First-principles data

Al₂As₄BGa (space group R3m) by DFT-PBEsol → elastic constant C33 175.7 GPa, elastic constant C44 39.99 GPa, ν_H 0.263, theoretical Vickers hardness (H_v, empirical model) 6.733 GPa, longitudinal sound speed in the polycrystalline material 5.609 km s⁻¹, S-wave velocity of the polycrystalline material 3.183 km s⁻¹
Li₂Na₂P₂Sr (space group R3̄m) by DFT-PBEsol → elastic constant C33 58.08 GPa, elastic constant C44 27.50 GPa, ν_H 0.185, longitudinal sound speed in the polycrystalline material 5.613 km s⁻¹, S-wave velocity of the polycrystalline material 3.489 km s⁻¹, elastic Debye temperature θ_D 418.8 K
BeLiO₄V (space group I4̄) by DFT-PBEsol → elastic constant C33 104.2 GPa, elastic constant C44 44.50 GPa, ν_H 0.228, longitudinal sound speed in the polycrystalline material 6.306 km s⁻¹, S-wave velocity of the polycrystalline material 3.744 km s⁻¹, elastic Debye temperature θ_D 553.9 K
Nb₃Zn₂ (space group I4/mmm) by DFT-PBEsol → elastic constant C33 201.2 GPa, elastic constant C44 7.58 GPa, direction-averaged ω_p 4.599 eV, basal-plane Drude plasma energy ħω_p 4.546 eV, c-axis Drude plasma frequency 4.705 eV, bulk resistivity × MFP, directional mean 10.10 10⁻¹⁶ Ω m²
Mg₂STe (space group I4̄2d) by DFT-PBEsol → elastic constant C33 56.13 GPa, elastic constant C44 22.02 GPa, ν_H 0.358, longitudinal sound speed in the polycrystalline material 4.556 km s⁻¹, S-wave velocity of the polycrystalline material 2.140 km s⁻¹, elastic Debye temperature θ_D 237.9 K
TaGa2Al (space group I4/mmm) by DFT-HSE06 → elastic constant C33 286.4 GPa, elastic constant C44 97.98 GPa, ν_H 0.204, longitudinal sound speed in the polycrystalline material 5.497 km s⁻¹, S-wave velocity of the polycrystalline material 3.351 km s⁻¹, elastic Debye temperature θ_D 441.4 K
P₃W₂ (space group P6̄m2) by DFT-PBEsol → elastic constant C33 458.5 GPa, elastic constant C44 96.16 GPa, ν_H 0.283, longitudinal sound speed in the polycrystalline material 5.703 km s⁻¹, S-wave velocity of the polycrystalline material 3.137 km s⁻¹, elastic Debye temperature θ_D 418.6 K
FePPd (space group P4/nmm) by DFT-PBEsol → elastic constant C33 353.3 GPa, elastic constant C44 37.52 GPa, highest spin moment of any atom 0.000 Bohr magnetons, ν_H 0.367, longitudinal sound speed in the polycrystalline material 5.756 km s⁻¹, S-wave velocity of the polycrystalline material 2.637 km s⁻¹
AgSc₄Zr (space group P4/mmm) by DFT-PBEsol → elastic constant C33 97.20 GPa, elastic constant C44 49.40 GPa, direction-averaged ω_p 2.978 eV, basal-plane Drude plasma energy ħω_p 3.274 eV, c-axis Drude plasma frequency 2.271 eV, bulk resistivity × MFP, directional mean 14.20 10⁻¹⁶ Ω m²
Ta₃V₂ (space group R3̄m) by DFT-HSE06 → elastic constant C33 295.0 GPa, elastic constant C44 61.13 GPa, ν_H 0.375, longitudinal sound speed in the polycrystalline material 4.537 km s⁻¹, S-wave velocity of the polycrystalline material 2.028 km s⁻¹, elastic Debye temperature θ_D 269.1 K
CN₂Zr₃ (space group P3̄m1) by DFT-PBEsol → elastic constant C33 445.2 GPa, elastic constant C44 190.1 GPa, direction-averaged ω_p 7.210 eV, basal-plane Drude plasma energy ħω_p 7.211 eV, c-axis Drude plasma frequency 7.207 eV, bulk resistivity × MFP, directional mean 8.653 10⁻¹⁶ Ω m²
BSbSi₂ (space group I4̄2d) by DFT-r2SCAN → elastic constant C33 166.1 GPa, elastic constant C44 92.43 GPa, ν_H 0.191, longitudinal sound speed in the polycrystalline material 6.860 km s⁻¹, S-wave velocity of the polycrystalline material 4.241 km s⁻¹, elastic Debye temperature θ_D 526.3 K
CaCuP (space group P6₃/mmc) by DFT-PBEsol → elastic constant C33 100.5 GPa, elastic constant C44 46.29 GPa, ν_H 0.222, longitudinal sound speed in the polycrystalline material 6.094 km s⁻¹, S-wave velocity of the polycrystalline material 3.641 km s⁻¹, elastic Debye temperature θ_D 458.7 K
Mo₃NbS₄Se₂Te₂ (space group P3m1) by r²SCAN+D3(BJ) → elastic constant C33 56.41 GPa, elastic constant C44 15.55 GPa, ν_H 0.252
Fe₃Mo (space group I4/mmm) by DFT-r2SCAN (remark: doubtful: it relaxed to a cell whose proportions differ from the given one's by over 8%) → elastic constant C33 288.8 GPa, elastic constant C44 23.36 GPa, highest spin moment of any atom 2.528 Bohr magnetons
BaIn₂Mg₂Sc (space group P3̄m1) by DFT-HSE06 → elastic constant C33 64.70 GPa, elastic constant C44 23.97 GPa, ν_H 0.214, longitudinal sound speed in the polycrystalline material 4.123 km s⁻¹, S-wave velocity of the polycrystalline material 2.487 km s⁻¹, elastic Debye temperature θ_D 266.3 K
Mo₃Nb₄Ti₂ (space group P3̄m1) by DFT-PBEsol → elastic constant C33 261.7 GPa, elastic constant C44 60.10 GPa, ν_H 0.387, longitudinal sound speed in the polycrystalline material 5.504 km s⁻¹, S-wave velocity of the polycrystalline material 2.368 km s⁻¹, elastic Debye temperature θ_D 314.0 K
P₂ScTaTi₂ (space group I4mm) by DFT-PBEsol → elastic constant C33 343.3 GPa, elastic constant C44 92.91 GPa, direction-averaged ω_p 3.119 eV, basal-plane Drude plasma energy ħω_p 3.749 eV, c-axis Drude plasma frequency 1.028 eV, bulk resistivity × MFP, directional mean 19.23 10⁻¹⁶ Ω m²
BaRu2AsP (space group I4mm) by DFT-PBEsol → elastic constant C33 95.90 GPa, elastic constant C44 38.28 GPa, direction-averaged ω_p 3.185 eV, basal-plane Drude plasma energy ħω_p 3.394 eV, c-axis Drude plasma frequency 2.719 eV, bulk resistivity × MFP, directional mean 24.25 10⁻¹⁶ Ω m²
GaKSi (space group P6₃/mmc) by DFT-PBEsol → elastic constant C33 46.19 GPa, elastic constant C44 13.43 GPa, ν_H 0.206, longitudinal sound speed in the polycrystalline material 4.974 km s⁻¹, S-wave velocity of the polycrystalline material 3.028 km s⁻¹, elastic Debye temperature θ_D 333.7 K
I₆KRb₂Y (space group R3̄) by DFT-PBEsol → elastic constant C33 10.45 GPa, elastic constant C44 3.31 GPa, highest Gamma-point phonon wavenumber of the calculated cell 159.5 cm^-1, excess enthalpy over a mechanical mixture of R3̄ Rb₃YI₆ and R3̄ K₃YI₆ -3.887 meV per atom, ν_H 0.362, longitudinal sound speed in the polycrystalline material 1.934 km s⁻¹
Hf₂MgNSc (space group P4/mmm) by DFT-PBEsol → elastic constant C33 213.2 GPa, elastic constant C44 83.76 GPa, direction-averaged ω_p 4.005 eV, basal-plane Drude plasma energy ħω_p 3.914 eV, c-axis Drude plasma frequency 4.181 eV, bulk resistivity × MFP, directional mean 14.95 10⁻¹⁶ Ω m²
Al₄AuGa₂La (space group P4/mmm) by DFT-PBEsol → elastic constant C33 145.7 GPa, elastic constant C44 61.99 GPa, ν_H 0.297, longitudinal sound speed in the polycrystalline material 4.807 km s⁻¹, S-wave velocity of the polycrystalline material 2.584 km s⁻¹, elastic Debye temperature θ_D 321.2 K
GaO₄V (space group I4̄) by DFT-PBEsol → elastic constant C33 36.44 GPa, elastic constant C44 3.08 GPa, ν_H 0.149